{"formula": "monoclinic HfO2", "sg": "P2_1/c, No. 14", "case": "nearest-neighbor Sn_Hf–V_O pair, charge 0, on the O site with 3 Hf at 2.04 to 2.14 Å, atom: Hf with 6 O at 2.02 to 2.16 Å, 2.2 Å from the defect", "xc": "r²SCAN ΔSCF", "remark": "such values missed their lab check, which had only other elements; the frozen core may make Hf's shifts 10 to 20% too large", "Hf 4f XPS chemical shift relative to the defect-free host [eV]": 0.21, "initial-state contribution to the Hf 4f core-level shift relative to the perfect crystal [eV]": 0.36, "final-state contribution to the Hf 4f core-level shift relative to the perfect crystal [eV]": -0.15}